Computed values

calcium nickel copper arsenide Ca6NiCu5As6 (space group No. 189) by HSE → mass per unit volume 4.84 g/cc, energy relative to competing phases 59 meV/atom
BaHgTe2 (space group Pa-3) by r2SCAN+rVV10 → mass per unit volume 6.28 g/cc, energy relative to competing phases 46 meV/atom, cohesive energy E_c 3.09 eV per atom